RuAl [Pm-3m], Hf on Al's site; r2SCAN meta-GGA (remark: not checked against measurements); solution energy of Hf relative to bulk Hf and bulk Al: -0.32 eV
CoSi2 [Fm-3m], Fe on Co's site, rich limits set by the pure elements or spontaneous vacancies, ignoring other compounds; PBEsol on r2SCAN geometries (remark: not checked against measurements); defect formation energy of dissolved Fe, Co-rich chemical potentials, bulk Fe reference: 0.62 eV; defect formation energy of dissolved Fe, Si-rich chemical potentials, bulk Fe reference: -1.11 eV
interstitial Rh in amorphous ZrSiO4, defect charge -1, EF at mid-gap, mean over cells (lowest-energy site in each); HSE06 on r2SCAN geometries (remark: not checked against measurements; a learned potential made the glass); solution energy relative to a free Rh atom: -0.82 eV
Al [Fm-3m], Na on a lattice site; optB86b-vdW on r2SCAN geometries (remark: not checked against measurements); dissolution energy of Na, referenced to bulk Na: 0.82 eV
NbSi2 [P6222], Sc on Si's site; r2SCAN meta-GGA (remark: not checked against measurements); solution energy of Sc relative to bulk Sc and bulk Si: 1.25 eV
HfB2 [P6/mmm], Fe on B's site, rich limits set by the pure elements or spontaneous vacancies, ignoring other compounds; PBEsol on r2SCAN geometries (remark: not checked against measurements; may not be converged with the cell's size); defect formation energy of dissolved Fe, Hf-rich chemical potentials, bulk Fe reference: 2.39 eV; defect formation energy of dissolved Fe, B-rich chemical potentials, bulk Fe reference: 4.01 eV
an extra Rh atom in amorphous SiBCN with 8% H, charge 0, mean over cells' lowest sites; HSE06 on r2SCAN geometries (remark: not checked against measurements; the glass is a bond-switching model; the guest binds to a flaw of the glass in some cells; the glass settled further in some cells; charge or spin leaves the guest in some cells); solution energy relative to a free Rh atom: -4.28 eV
Al1 N2 Ti1 [I4_1/amd], I bound to the N vacancy, I next to 3 Al, 3 Ti and 10 N, vacancy formation included, I from HI releasing H2, removed N referenced to the pure element; r2SCAN meta-GGA (remark: not checked against measurements; the small cell strains the trapped impurity, raising its energy); dissolution energy neglecting zero-point vibrations: 12.93 eV; E_sol (with ZPE): 12.97 eV